DFT results

Within Boltzmann equation in r2SCAN, AlB2O6Rh (R-3, rhombohedral) (temperature: 300, grain: 20) is found to have a r2SCAN BTE lattice thermal conductivity at 300 K, averaged over x, y and z of 43.36 W/(m K), a κ_lat along the lowest-conductivity axis (T = 300 K, BTE, r²SCAN) of 35.16 W/(m K), a κ_L anisotropy (max/min) at 300 K from the r²SCAN phonon BTE of 1.35, an average phonon broadening relative to mode frequency at 300 K from the BTE with the r2SCAN functional of 0.5 %, a Wigner coherence term as a fraction of the total lattice thermal conductivity at 300 K (r2SCAN, Boltzmann transport) of 1 % and a r2SCAN lattice thermal conductivity at 300 K for a grain size of 20 nm of 10.5 W/(m K).
Within Boltzmann equation in r2SCAN, Ba3C3IrN3 (P6_3/m, hexagonal) is found to have a r2SCAN BTE lattice thermal conductivity at 300 K, averaged over x, y and z of 1.93 W/(m K).
Within Boltzmann equation in r2SCAN, AcAl2LaO6 (P4/mmm, tetragonal) (temperature: 300, grain: 20) is found to have a r2SCAN BTE lattice thermal conductivity at 300 K, averaged over x, y and z of 11.85 W/(m K), a κ_lat along the lowest-conductivity axis (T = 300 K, BTE, r²SCAN) of 11.59 W/(m K) and a κ_L anisotropy (max/min) at 300 K from the r²SCAN phonon BTE of 1.07.
Within Boltzmann equation in r2SCAN+rVV10, In2P4Sr3 (Pnnm, orthorhombic) is found to have a r2SCAN BTE lattice thermal conductivity at 300 K, averaged over x, y and z of 2.92 W/(m K), a κ_lat along the lowest-conductivity axis (T = 300 K, BTE, r²SCAN) of 2.04 W/(m K) and a κ_L anisotropy (max/min) at 300 K from the r²SCAN phonon BTE of 2.28.
TaO2Br (Cmcm) was studied in Boltzmann equation in r2SCAN+rVV10, where its r2SCAN BTE lattice thermal conductivity at 300 K, averaged over x, y and z equals 7.94 W/(m K), its κ_lat along the lowest-conductivity axis (T = 300 K, BTE, r²SCAN) equals 1.07 W/(m K), its Wigner coherence term as a fraction of the total lattice thermal conductivity at 300 K (r2SCAN, Boltzmann transport) equals 3 %, its average frequency-normalised phonon broadening at 300 K from r2SCAN including dispersion interactions equals 2.9 % and its κ_L,max/κ_L,min (r2SCAN+vdW, 300 K) equals 10.8.
BiLaOSe2 (P4/nmm, tetragonal) was studied in Boltzmann equation in r2SCAN+D4, where its r2SCAN BTE lattice thermal conductivity at 300 K, averaged over x, y and z equals 2.56 W/(m K).
Ag2BaHg2O4 (P4/nbm, tetragonal) was studied in Boltzmann equation in r2SCAN, where its r2SCAN BTE lattice thermal conductivity at 300 K, averaged over x, y and z equals 1.41 W/(m K).
Within Boltzmann equation in r2SCAN, KO4PtSb (Pnma, orthorhombic) (temperature: 300) is found to have a r2SCAN BTE lattice thermal conductivity at 300 K, averaged over x, y and z of 6.86 W/(m K), a smallest principal value of the lattice thermal conductivity tensor at 300 K calculated with the r²SCAN functional of 0.85 W/(m K), a ratio of the largest to the smallest principal lattice thermal conductivity at 300 K calculated with r2SCAN of 17.3, a mean fractional phonon linewidth ⟨Γ/ω⟩ at T = 300 K from r²SCAN of 1.6 % and a Wigner coherence term as a fraction of the total lattice thermal conductivity at 300 K (r2SCAN, Boltzmann transport) of 4 %.
chalcopyrite N2NaP was studied in Boltzmann equation in r2SCAN, where its r2SCAN BTE lattice thermal conductivity at 300 K, averaged over x, y and z equals 17.76 W/(m K).
Within Boltzmann equation in r2SCAN+rVV10, AgLa3Se7Si (P6_3, hexagonal) (temperature: 300) is found to have a r2SCAN BTE lattice thermal conductivity at 300 K, averaged over x, y and z of 1.69 W/(m K), a κ_lat along the lowest-conductivity axis (T = 300 K, BTE, r²SCAN) of 1.33 W/(m K), a κ_L anisotropy (max/min) at 300 K from the r²SCAN phonon BTE of 1.82, an average frequency-normalised phonon broadening at 300 K from r2SCAN including dispersion interactions of 1.4 % and a relative coherence contribution to the lattice thermal conductivity at 300 K (dispersion-corrected r2SCAN) of 11 %.
Within Boltzmann equation in r2SCAN, Mg2O4Pt (Imma, orthorhombic) (temperature: 300) is found to have a r2SCAN BTE lattice thermal conductivity at 300 K, averaged over x, y and z of 43.33 W/(m K).
CsDyS4Si (P2_12_12_1, orthorhombic) (temperature: 300) was studied in Boltzmann equation in r2SCAN, where its r2SCAN BTE lattice thermal conductivity at 300 K, averaged over x, y and z equals 0.83 W/(m K), its κ_lat along the lowest-conductivity axis (T = 300 K, BTE, r²SCAN) equals 0.36 W/(m K), its κ_L anisotropy (max/min) at 300 K from the r²SCAN phonon BTE equals 3.41, its mean fractional phonon linewidth ⟨Γ/ω⟩ at T = 300 K from r²SCAN equals 2.4 % and its proportion of the phonon thermal conductivity due to interband tunnelling at 300 K in r2SCAN equals 13 %.